We ran r2SCAN on the 48 Zn atoms in amorphous Ga-Zn oxide (Ga:Zn = 1:2) (defect-free, quenched sample 1) (remark: not checked against measurements; a learned potential made the glass) and found that its mean Zn 1s core-level binding-energy shift in the initial-state approximation for the 41 sites bonded to 4 O, with respect to the mean of all Zn sites is 0.03 eV and its mean Zn 1s core-level binding-energy shift in the initial-state approximation for the 6 sites bonded to 5 O, with respect to the mean of all Zn sites is -0.18 eV.

When the 24 Zn atoms in a-InGaZnO4 at a low density of 5.53 g/cm³ (non-defective cell, melt-quench realization 2) is calculated with r2SCAN (remark: not checked against measurements; a learned potential made the glass), the mean Zn 1s core-level binding-energy shift in the initial-state approximation for the 15 sites bonded to 4 O, with respect to the mean of all Zn sites is 0.02 eV and the mean Zn 1s core-level binding-energy shift in the initial-state approximation for the 7 sites bonded to 5 O, with respect to the mean of all Zn sites is -0.29 eV.

When the 6 Zn atoms in In-Ga-Zn oxide (amorphous, 10:1:1 metal atomic ratio) (non-defective cell, melt-quench realization 4) is calculated with r2SCAN (remark: not checked against measurements; a learned potential made the glass), the mean Zn 1s core-level binding-energy shift in the initial-state approximation for the 4 sites bonded to 4 O, with respect to the mean of all Zn sites is 0.03 eV.

When the 36 Zn atoms in In-Ga-Zn oxide (amorphous, 2:1:3 metal atomic ratio) (non-defective cell, melt-quench realization 2) is calculated with r2SCAN (remark: not checked against measurements; a learned potential made the glass), the mean Zn 1s core-level binding-energy shift in the initial-state approximation for the 26 sites bonded to 4 O, with respect to the mean of all Zn sites is 0.02 eV and the mean Zn 1s core-level binding-energy shift in the initial-state approximation for the 9 sites bonded to 5 O, with respect to the mean of all Zn sites is 0.01 eV.

We ran r2SCAN on the 18 Zn atoms in In-Ga-Zn oxide (amorphous, 2:1:1 metal atomic ratio) (non-defective cell, melt-quench realization 5) (remark: not checked against measurements; a learned potential made the glass) and found that its mean Zn 1s core-level binding-energy shift in the initial-state approximation for the 16 sites bonded to 4 O, with respect to the mean of all Zn sites is 0.02 eV.